With PBEsol ΔSCF on r2SCAN+rVV10 geometries, we obtain for a C atom (bonded to 3 H and C; one of 2 alike) of intact adsorbed iPrOH on bare hexagonal La2O3(0001) (coverage 0.83 per nm²) (remark: its lab check passed, but had no case like this; a little less sure, as it converged slowly) a C 1s binding energy (referenced to the vacuum level of the adsorbate-free surface, calibrated to one measured line) of 289.54 eV. With DFT-r2SCAN, we obtain for a Zn atom (bonded to 4 O; 3.75 Å from the defect) at an O vacancy (charge +2; the missing O was bonded to 4 Zn; nearest metals Zn at 2.5 Å, Zn at 2.6 Å, Zn at 2.6 Å, Zn at 2.9 Å and Zn at 3.0 Å) in amorphous InGaZnO_x (In/Ga/Zn molar ratio 5/1/6) (remark: not checked against measurements; a learned potential made the glass; without the cell's charged background, about 0.2 eV higher per unit of positive charge; with the core hole its sign may differ) a Zn 1s binding energy shift in the initial-state approximation, relative to the Zn mean in the pristine film of 0.13 eV and an initial-state Zn 1s core-level binding energy shift relative to the same atom in the defect-free structure of -0.07 eV.